Calculated properties

| crystal | symmetry | system | theory | remark | compressive Cauchy stress at a compressive strain of 12% [GPa] | compressive Cauchy stress at a compressive strain of 14% [GPa] | compressive Cauchy stress at a compressive strain of 14.8% [GPa] | compressive Cauchy stress at a compressive strain of 15% [GPa] |
|---|---|---|---|---|---|---|---|---|
| TiSi₂ | Fddd | C54 structure, axes b < a < c, in compression along [100], other stresses relaxed | DFT (r2SCAN) | past the first instability in r2SCAN | 63.1 | 77.8 | 81.5 | 81.3 |